DFT results

the reaction of Al(CH3CH(CH2)CH3)3F* with RuF4* to give Al(CH3CH(CH2)CH3)2F* and Ru(CH3CH(CH2)CH3)F4* on the Al/Ru-terminated (110) surface of RuAl was studied in RPBE//rev-vdW-DF2 (remark: the barrier may be too low, as DFT didn't follow the whole path), where its barrier height from the separately adsorbed reactants equals 0.74 eV.
Within r²SCAN, an O atom (bonded to 1 Ga and 2 Zn; 3.01 Å from the defect) at interstitial H (charge -1; as a hydroxyl; nearest metals Zn at 2.4 Å, Zn at 2.5 Å, Zn at 2.6 Å, Zn at 2.6 Å and Ga at 3.2 Å) in amorphous Ga-Zn-O with Ga:Zn = 1:2 (remark: such values missed their lab check; a learned potential made the glass; metals trap two of the electrons, and in HSE06 such forms are almost never as stable as charge +1; includes a lasting rearrangement of the glass) is found to have a ¹⁷O quadrupole coupling constant (C_Q) of 4.42 MHz and an EFG asymmetry parameter η of 0.48.
Within HSE06 ΔSCF on r2SCAN+rVV10 geometries, an N atom (bonded to 3 H, and to Si of the surface; donating an H bond to F) of intact adsorbed NH3 on a-SiO2 with F coverage of 4.1 nm⁻² (adsorbate coverage of 0.69 per nm²) (remark: not checked against measurements; one small patch, and a learned potential made the glass; the surface is metastable, as it has a lower form) is found to have a ΔBE(N 1s) vs. gas-phase NH3 (reference N bonded to 3 H) of 1.90 eV.
a single As adatom on uncoated GaAs(110) was studied in transition-state theory on HSE06//r2SCAN+rVV10 with r2SCAN+rVV10's prefactor (remark: the same calculation in r2SCAN+rVV10 missed its lab check on barriers; a lower route may have been missed), where its adatom hop rate per path along the easy diffusion direction at 25 °C equals 4.6e-07 s⁻¹, its adatom hop rate per path along the easy diffusion direction at 100 °C equals 0.0031 s⁻¹, its adatom hop rate per path along the easy diffusion direction at 250 °C equals 72 s⁻¹ and its adatom hop rate per path along the easy diffusion direction at 400 °C equals 19000 s⁻¹.
Within rev-vdW-DF2, OH adsorbate on delta-Ni2Si(100) indexed with b < a < c, Ni termination, precovered with Si at 15.3 nm⁻² (cell cross-section 1.05 nm^2) is found to have a total net Bader charge summed over the adsorbate atoms of -0.82 e, an adsorption-induced work function change of -0.16 eV and a highest harmonic vibrational frequency of the adsorbate of 3681 cm⁻¹.
Within r²SCAN, an ordered alloy formed by replacing 1 out of every 8 N atoms with Si in titanium mononitride (space group Fm-3m) (neutral Ti8N7Si cell of symmetry Fm-3m, in tension along [100], other stresses relaxed) is found to have a minimum Ti–N distance at maximum stress among atoms that are neighbors in the unstrained crystal of 1.97 Å, a max. Ti-N interatomic distance at max. stress (zero-strain neighbor list) of 2.51 Å, a minimum Ti–Si distance at maximum stress among atoms that are neighbors in the unstrained crystal of 2.28 Å and a max. Ti-Si interatomic distance at max. stress (zero-strain neighbor list) of 2.58 Å.
Within r²SCAN, an O atom (bonded to 1 In and 2 Ga at 1.84 to 2.20 Å) in amorphous InGaZnO_x (In/Ga/Zn molar ratio 2/3/1) (no defects, quench #7) (remark: such values missed their lab check; a learned potential made the glass) is found to have a ¹⁷O quadrupole coupling constant (C_Q) of 4.57 MHz and an EFG asymmetry parameter η of 0.31.
Within r2SCAN+rVV10, planar-constrained hexagonal h-ZnO doped with Ga on 4.17% of cation sites and charge-balanced by 2.08% cation vacancies (unstressed, disorder represented by a single Zn45Ga2O48 quasirandom cell) is found to have an effective coordination number of zinc of 4.4, a mean Zn bond length of 2.020 Å, an effective coordination number of gallium of 4.5, a mean Ga bond length of 1.919 Å, an effective coordination number of oxygen of 4.3 and a mean O bond length of 2.015 Å.